Calculated properties

Crystal  Symmetry  Case  Functional  Remark  Result  experiment
Na4ZnAs2  R-3m  -2.4% biaxial strain in the (0001) plane, other dimensions held  HSE  -  theoretical band gap 1.22 eV  -
NaAlGe  F-43m  -  GGA-PBEsol  -  shear modulus (Hill average) 33.90 GPa; Young's modulus (Hill average) 82.37 GPa; elastic constant C11 105.5 GPa; elastic constant C12 19.46 GPa; elastic constant C44 28.91 GPa  -
Mg2PbSiP4  I-4  -  rVV10  -  elastic Debye temperature 322.8 K  -
Zr4PdLi  P4/mmm  -  GGA-PBEsol  -  bulk modulus 73 GPa  -
ordered In0.2Ga0.6Al0.2Sb  R3m  -1% biaxial strain in the (0001) plane  r2SCAN+SOC  -  energy relative to the unstrained cell 2.183 meV/atom; mean in-plane stress, positive in tension -1.177 GPa  -
eta-Mn3N2  I4/mmm  -1.5% biaxial strain in the (001) plane  GGA-PBEsol  doubtful: the cells may be in different spin or electronic states, so their differences needn't come from the stated change  volume 8.9 Å³/atom  -
Mg2GeSe4  Fd-3m  -  PBE0  -  theoretical smallest direct gap 0.878 eV  Mg2GeSe4 (orthorhombic, Pnma): band gap = 2.02 eV (single crystal)
LaScZn4  P6/mmm  -  SevenNet-0 (machine-learned potential)  -  lowest optical phonon at the zone centre (negative if imaginary) 55.63 cm⁻¹  -
cubic Mn2RuSn  F-43m  -1.5% biaxial strain in the (111) plane  r²SCAN  -  density of states within about 0.2 eV of the Fermi level 0.316 states/eV per atom; mean Fermi velocity 4.899 10⁵ m/s; spin polarisation near the Fermi level 66.15 %; largest spin moment on one atom 3.974 μB; energy relative to the unstrained cell 7.296 meV/atom; mean in-plane stress, positive in tension -5.099 GPa  -
Ge2Si  I-4m2  -  PET-OMAD-S (machine-learned potential)  -  volume 21.7 Å³/atom  -
Li3YSc2S3Te3  P31m  -  HSE  doubtful: it includes the strain energy of another functional's geometry  energy of mixing from LiYSTe and LiScSTe in the P3m1 structure 4.391 meV/atom  -
CuNiSn  P42/mmc  -  GGA-PBEsol  -  elastic constant C33 227.6 GPa; elastic constant C44 62.20 GPa; Poisson's ratio (Hill average) 0.331; longitudinal speed of sound in a polycrystal 4.750 km/s; transverse speed of sound in a polycrystal 2.388 km/s; elastic Debye temperature 317.0 K  -
ScIn2N3  P-3m1  -  r²SCAN  -  mean electron effective mass 0.17 m_e  -
Cr3Ge  Pm-3n  -3% biaxial strain in the (001) plane, other dimensions held  PET-OMAD-S (machine-learned potential)  -  energy relative to the unstrained cell 40.94 meV/atom; mean in-plane stress, positive in tension -20.40 GPa  -
CsZnBiF6  P312  -0.5% biaxial strain in the (10-10) plane  GGA-PBEsol  -  energy relative to the unstrained cell 0.086 meV/atom; mean in-plane stress, positive in tension -0.132 GPa  -
NiAuSn2  P-3m1  -  HSE12  -  density of states within about 0.2 eV of the Fermi level 0.326 states/eV per atom; mean Fermi velocity 10.21 10⁵ m/s  -
L12 TiAl3  Pm-3m  +1% biaxial strain in the (001) plane  EAM (force field)  -  volume 16.8 Å³/atom  -
LiTaOsSn  F-43m  -  MS2  -  volume 15.5 Å³/atom  -
Lu3GaN  Pm-3m  -  SCAN  -  volume 18.9 Å³/atom  -
LaNiO4  P-1  +2% uniaxial strain along [001], other dimensions held  HSE  -  net magnetic moment 0.17 μB/atom  -
ordered Ga0.25Al0.75N  R-3m  -2% biaxial strain in the (0001) plane  TM  -  energy relative to the unstrained cell 15.58 meV/atom; mean in-plane stress, positive in tension -14.99 GPa  -
1T-PtSe2  P-3m1  on the lattice of CrSe2  rVV10  without LO-TO splitting  highest zone-center phonon frequency 220 cm-1  -
Ta2WNb2  I4mm  -  r2SCAN+SOC  -  density of states within about 0.2 eV of the Fermi level 1.133 states/eV per atom  -
HfZr2Se3Te3  Cm  -  BEEF-vdW  -  density of states within about 0.2 eV of the Fermi level 0.203 states/eV per atom  -
Ca2LaLu  P4mm  -  PET-OMat-S (machine-learned potential)  without LO-TO splitting  highest zone-center phonon frequency 150 cm-1  -
FeGaGe  F-43m  -  SevenNet-l3i5 (machine-learned potential)  -  lowest optical phonon at the zone centre (negative if imaginary) 151.4 cm⁻¹  -
KAuSe2  P4/mbm  -  r²SCAN  -  formation energy -0.71 eV/atom  -
Ba4SbICl4  Cm  -  r²SCAN  -  long-wavelength refractive index (mean over directions) 1.966  -
GaAlP2  P-4m2  -  AM05  -  volume 20.3 Å³/atom  -
TaNbSi  Fmmm  -  SevenNet-l3i5 (machine-learned potential)  -  lowest optical phonon at the zone centre (negative if imaginary) 86.80 cm⁻¹  -
ordered Ge0.5Si0.5O2  P2221  -  GGA-PBEsol  -  lowest optical phonon at the zone centre (negative if imaginary) 37.85 cm⁻¹  -
CaMgO2  P3121  -  rigid-ion Morse (force field)  -  volume 14.2 Å³/atom  -